Rb4CuSi2O7 (space group P-1), neutral O interstitial, 28-atom cell by PBEsol+DMFT → largest lasting moment of a d shell in the paramagnet 0.821 μB, largest instantaneous moment of a d shell 0.925 μB
monoclinic HfSnSSe3 (space group Pm, No. 6), nanosheet, 1 layer by r²SCAN+D3(BJ) → mean distance to the nearest neighbour 2.616 Å, height between the outermost atoms 3.143 Å, lattice constant a 3.741 Å, lattice constant b 6.604 Å
monoclinic ordered Ge0.8Si0.2 (space group Cm, No. 8), neutral missing Si atom (site 2 of 2), 50-atom cell, Ge-rich by DFT (PBEsol) → defect formation energy 2.49 eV
trigonal germanium phosphide (GeP) (space group P-3m1, No. 164), nanosheet, 2 layers by TASK → electron affinity 4.21 eV
monoclinic La3NTe3 (space group C2/m, No. 12), P dopant on a Te site (next to 5 La and 1 Te), 16.7% P by hybrid DFT (HSE06) → calculated widest gap near the Fermi level 0.971 eV, calculated gap between filled and empty levels 0.971 eV, net spin moment of the cell 1 μB, largest spin moment on one atom 0.378 μB
ZnCu2Ag12 (space group Immm) by DFT (PBEsol) → calculated band gap 0.00 eV
Sc2Mo2Cr7Co (space group Pm), far pair by AM05 (remark: doubtful: it includes the strain energy of another functional's geometry) → interaction energy of the pair (negative for attraction) -0.140 eV
triclinic Mg4Sc4Sn4PN11 (space group P1, No. 1), middle pair by DFT (r2SCAN) (remark: doubtful: the reference from which the result counts may be unsound) → interaction energy of the pair (negative for attraction) -0.200 eV
tetragonal La5CoIn (space group P4/mmm, No. 123) by DFT (r2SCAN) → lattice constant a 5.016 Å, lattice constant c 8.318 Å, density 6.889 g/cm³, mean distance to the nearest neighbour 3.132 Å, mean distance from In to its 12 nearest neighbours 3.579 Å
wolframite-type nickel molybdate (space group P2/c, No. 13), (001) surface plane, 4.9 Å film by PBEsol+DMFT (remark: not the ground state) → largest lasting moment of a d shell in the paramagnet 1.833 μB, largest instantaneous moment of a d shell 1.890 μB
trigonal AuSnAs (space group P3m1, No. 156) by SevenNet-0 (machine-learned potential) → lowest optical phonon at the zone centre (negative if imaginary) 58.69 cm⁻¹
tetragonal Ca4AuZn (space group P4/mmm, No. 123), (110) surface plane, 10.3 Å film by DFT (r2SCAN) → work function 2.92 eV
rhombohedral iridium trifluoride (IrF3) (space group R-3c, No. 167), (10-10) surface plane, 5.7 Å film by HSEsol → calculated band gap 1.54 eV
tetragonal Pt2Pd9Ag (space group P4/mmm, No. 123), neutral missing Pt atom, 24-atom cell, from the pure elements by DFT (PBEsol) → defect formation energy 1.45 eV
tetragonal Hf2Au3 (space group P4/nmm, No. 129), (110) surface plane, 9.9 Å film by MACE-MPA-0 (machine-learned potential) → surface energy 1.12 J/m2
TaNb2Si6 (space group C222), (001) surface, 6.6 Å film by WC → density of states within about 0.2 eV of the Fermi level 0.852 states/eV per atom